DFT results

## CaY2Ru, (110) film, about 10 Å thick (on the ordered crystal's own axes), with Ba for the outermost Ca
DFT-PBEsol results
calculated band gap: 0.00 eV

## CaNi4Si6 [I-42m]
hybrid DFT (HSE06) results
calculated band gap: 0.00 eV

## VWRh4 [P2/m]
hybrid DFT (HSE06) results
calculated band gap: 0.00 eV

## ordered Hf0.5Ti0.5C, (100)-cut slab, about 10 Å thick ({110} on the underlying cubic axes)
hybrid DFT (HSE06) results
calculated band gap: 0.00 eV